Computed values

Compound	Case	Theory	Remark	¹⁷O quadrupole coupling constant (C_Q) [MHz]
InGaZnO4 (amorphous, quench rate = 3 K/ps)	O atom (bonded to 2 Ga and 1 Zn at 1.82 to 1.99 Å), melt-quench model no. 7, without defects	LAK on r2SCAN geometries	such values missed their lab check; a learned potential made the glass	4.44